Calculated properties

* Co<sub>4</sub>NiIr<sub>5</sub> intermetallic in R3m, rhombohedral, (0001) surface: DFT-r2SCAN surface energy 1.87 J/m²
* La2MgAl in Fm-3m: DFT-r2SCAN bulk modulus 42 GPa